compound	symmetry	case	theory	remark	result	measured
PuFe2	P63/mmc	-	PBEsol	doubtful: the cells may be in different spin or electronic states, so their differences needn't come from the stated change	crystal density 15.47 g/cm3; ⟨d_NN⟩ 2.332 Å; lattice parameter a 4.964 Å; c lattice constant 7.157 Å; mean bond length between the Fe site and its 6 nearest neighbours 2.394 Å	PuFe2 (Cu2Mg type, Fd-3m): density 12.53 g/cm³ (Pu-rich, X-ray)
monoclinic Fe₃Au₅CoNi	Pm, No. 6	-	PBEsol	-	crystal density 14.88 g/cm3; ⟨d_NN⟩ 2.673 Å; lattice parameter a 6.090 Å; lattice parameter b 3.802 Å; c lattice constant 6.121 Å; lattice angle β of the conventional cell 90.22 °	-
triclinic Ag₅Cd₂	P-1, No. 2	-	r2SCAN	-	crystal density 10.00 g/cm3; ⟨d_NN⟩ 2.907 Å; lattice parameter a 5.069 Å; lattice parameter b 5.108 Å; c lattice constant 5.144 Å; mean bond length between the Cd site and its 12 nearest neighbours 2.955 Å	-
YScAlIn3Te6	P1	-	r2SCAN	-	crystal density 5.467 g/cm3; ⟨d_NN⟩ 2.896 Å; lattice parameter a 7.779 Å; lattice parameter b 9.956 Å; c lattice constant 10.37 Å	-
tetragonal Sr₅Ge₃O₈	I4mm, No. 107	-	r2SCAN	-	crystal density 5.416 g/cm3; ⟨d_NN⟩ 2.126 Å; lattice parameter a 8.218 Å; c lattice constant 7.119 Å; mean bond length between the Sr site and its 4 nearest neighbours 2.504 Å	-
cubic HfAgCuAl	F-43m, No. 216	-	r2SCAN	-	crystal density 9.696 g/cm3; ⟨d_NN⟩ 2.757 Å; lattice parameter a 6.368 Å; mean bond length between the Hf site and its 8 nearest neighbours 2.757 Å	-
BaAl2SnO6	R-3	-	HSE06	-	crystal density 4.767 g/cm3; ⟨d_NN⟩ 1.989 Å; lattice parameter a 5.095 Å; c lattice constant 18.87 Å; mean bond length between the Sn site and its 6 nearest neighbours 2.059 Å	-
B2 IrAl	Pm-3m	+1.5% uniaxial strain along [001]	r2SCAN	-	crystal density 13.51 g/cm3; ⟨d_NN⟩ 2.597 Å; shortest Ir–neighbor distance in the first coordination shell 2.597 Å; longest Ir–X distance (X = first-shell neighbor) 2.597 Å; mean lateral strain ε_lat -0.527 %	unstrained IrAl (Pm-3m): density 13.709 g/cm³ (X-ray)
tetragonal Na₃MnCl₅	I4/mcm, No. 140	-	r2SCAN	-	crystal density 2.343 g/cm3; ⟨d_NN⟩ 2.577 Å; lattice parameter a 7.626 Å; c lattice constant 14.68 Å; first-shell ⟨d⟩ at the Na site 3.174 Å	-
rhombohedral Cd₃HgS₂Se₂	R-3m, No. 166	-	PBEsol	-	crystal density 7.423 g/cm3; ⟨d_NN⟩ 2.757 Å; lattice parameter a 3.901 Å; c lattice constant 38.70 Å; mean bond length between the Hg site and its 6 nearest neighbours 2.830 Å	-
orthorhombic SrLaZn₂Si₂	Pmma, No. 51	-	r2SCAN	-	crystal density 4.960 g/cm3; ⟨d_NN⟩ 2.719 Å	-
monoclinic HgPbSSe	P2/m, No. 10	external pressure of 3 GPa	PBEsol	-	crystal density 9.271 g/cm3; ⟨d_NN⟩ 2.784 Å; shortest Se–neighbor distance in the first coordination shell 2.712 Å; longest Se–X distance (X = first-shell neighbor) 2.712 Å	-